Computed values

1. Gd2Th2UO10(11-2) surface in C2/m: r²SCAN anion-site hydrogen adsorption energy ΔE_ads -0.88 eV
2. CeOsSi in P4/nmm: r²SCAN (remark: the magnetic order is undecided) maximum magnetic moment on an individual atom 0.81 Bohr magnetons, volume magnetization μ0M 0.00 T, spin polarization ratio at the Fermi energy (absolute value) 0.00 %, energetic preference for ferromagnetism over the lowest-lying alternative ordering -2 meV per magnetic atom
3. Ca2Mg4AsP3 in P-3m1: r²SCAN+rVV10 net magnetic moment μ 0.00 μB per atom
4. Zr2TaWC4(01-18) surface in R-3m: r²SCAN WF 3.40 eV
5. Rb3BAs2(001) surface in Immm, slab: large: the study of adsorption in HSE06+D4 (starting from r²SCAN+rVV10's structures) H adsorption energy (HSE06+D4) 0.52 eV
6. rhombohedral germanium(II) telluride: rev-vdW-DF2 formation enthalpy -0.10 eV/atom; vs expt.: formation enthalpy = -7.8 kcal/mol (298 K)
7. Nb2MnCo5B2 in P4/mbm: r²SCAN bulk modulus 236 GPa
8. Mo3GaSi5 in Pnma: r²SCAN mean atomic volume 14.3 Å^3/atom
9. CsGaAl2Sb2Se2 in I-4m2: r²SCAN+rVV10 mean atomic volume 29.4 Å^3/atom
10. NaCu3Ti4O12 in Im-3, double counting: following, kelvin: 600: r²SCAN+DMFT at 600 K minimum of the magnetic-ion character at the VBM and at the CBM (DMFT, 0 if gapless or if the gap is set by a wide band) 0.00 %
11. Zn4(NH2)2ClF5 in Pm: r²SCAN formation enthalpy -1.50 eV/atom
12. NaLi2Sc5Co4 in P4/mmm: r²SCAN (remark: the magnetic order is undecided) net magnetic moment μ 0.11 μB per atom
13. Th4Ru3 in I-43d: r²SCAN shear modulus G 23 GPa, Young modulus 64 GPa
14. NP-LaPtSn: r²SCAN formation enthalpy -1.15 eV/atom
15. O3-NaScO2 in R-3m: r²SCAN bulk modulus 115 GPa
16. vanadium diboride(112) surface in I41/amd: r²SCAN surface formation energy 2.06 J m⁻²
17. dysprosium oxysulfide(10-10) surface in P63/mmc, another cut: r²SCAN (remark: may be polar) surface formation energy 2.00 J m⁻²
18. Lu8Al7SbO24 in P-1: r²SCAN mean atomic volume 10.5 Å^3/atom
19. CrSn6Ge6Te13 in R3: r²SCAN shear modulus G 19 GPa, Young modulus 47 GPa
20. MgVO2 in Fd-3m: HSE calculated energy band gap 3.06 eV
21. K2SnCl4 in Cc: G0W0@r²SCAN calculated smallest vertical QP gap minus fundamental QP gap (G₀W₀ without e–h interaction) 0.05 eV
22. D023 MnPd3 in I4/mmm, neutral Mn vacancy: r²SCAN total magnetic moment change ΔM upon vacancy formation 3.9 Bohr magnetons
23. Ca6PtI10 in P-1: r²SCAN+rVV10 mean atomic volume 38.4 Å^3/atom
24. Ni3In2Se in R-3m: r²SCAN formation enthalpy -0.13 eV/atom
25. ordered Sn0.125Ge0.875(221) surface in P-43m: r²SCAN+rVV10 surface formation energy 1.25 J m⁻²
26. Ga13Al14Ge2As27 in R3: HSEsol formation enthalpy -0.49 eV/atom
27. Fe2SiO4 in Pnma: HSE calculated Eg (direct) 3.21 eV, mass per unit volume 4.40 g/cc, energy relative to the most stable decomposition products -30 meV/atom; vs expt.: density = 4.3 g/cm³ (orthorhombic, 298 K)
28. L12 Pt3Zn in Pm-3m: r²SCAN mass per unit volume 18.29 g/cc, crystal binding energy relative to isolated atoms 4.99 eV/atom, DOS(EF) 0.908 per eV per atom
29. Ra5Sb4Te3 in R-3m: r²SCAN+rVV10 mean atomic volume 42.6 Å^3/atom
30. W3Al in P4/mmm: r²SCAN mass per unit volume 15.41 g/cc, energy relative to the most stable decomposition products 214 meV/atom, crystal binding energy relative to isolated atoms 6.74 eV/atom, DOS(EF) 0.74 per eV per atom
31. Na14Cd3Sb4O20 in P-1: r²SCAN mean atomic volume 12.4 Å^3/atom
32. ScTi8O6(32-1) surface in P2/c: r²SCAN surface formation energy 1.61 J m⁻²